First-principles data

At the r²SCAN+rVV10 level, C12H24CuN10O8 [P-1] shows an electron effective mass along [010] of 14 m_0.
According to DFT-r2SCAN, CaMg3Ga [P21/m] has a plasma frequency of 3.98 eV, a Fermi velocity v_F (rms) of 5.82 ×10⁵ m/s, a bulk resistivity × electron mean free path of 19.5 ×10⁻¹⁶ Ω m², a minimum plasma frequency of 3.50 eV, a largest principal value of ω_p of 4.53 eV and a best-axis ρλ of 15.9 ×10⁻¹⁶ Ω m².
At the DFT-r2SCAN level, Zr6Rh5Au [Immm] shows a zirconium 4d occupation number per atom of 2.9, an E_F-referenced center of mass of the occupied Zr 4d partial DOS of -2.86 eV, a rhodium 4d occupation number per atom of 8.3, an E_F-referenced center of mass of the occupied Rh 4d partial DOS of -3.20 eV, a gold 5d occupation number per atom of 9.5 and an E_F-referenced center of mass of the occupied Au 5d partial DOS of -5.85 eV.
According to DFT-r2SCAN, Zr4Mo3 [P6/mmm] has a CIE L* of 84, a colour parameter a* of 2, a b* value of 1 and a colour coordinate C* (CIELAB) of 2.
At the r²SCAN+rVV10 level, HgCdS2 [R3m] shows a ⟨V_Bader⟩(Hg) of 25.1 Å3, a ⟨V_Bader⟩(Cd) of 20.6 Å3 and a ⟨V_Bader⟩(S) of 27.8 Å3.
According to DFT-r2SCAN, Y6PdSe3S2 [C2/m] (remark: metallic, and in good metals electrons carry most of the heat) has a Pugh's ratio B/G of 1.88, a longitudinal sound velocity v_L of 4.95 km/s, a S-wave velocity V_S of 2.76 km/s, a mean sound velocity v_m of 3.08 km/s, a T_Debye of 321 K and a theoretical minimum κ_L of 0.72 W/mK.
At the r²SCAN+rVV10 shifted to the HSE06 gap level, SrCaMgP2 [Cmc21] shows a n_∞ of 2.66, a clamped-ion dielectric permittivity ε(∞) of 7.09, a real part of the complex refractive index at 589 nm of 3.02, an optical birefringence (λ → ∞) of 0.015, a birefringence (λ = 589 nm) of 0.003 and a photon energy hν at the 1 per micron onset of direct absorption of 2.27 eV.
At the r²SCAN+rVV10 level, C2F4 [P21/c] shows an average Bader charge of C of 1.33 e and an average Bader charge of F of -0.67 e.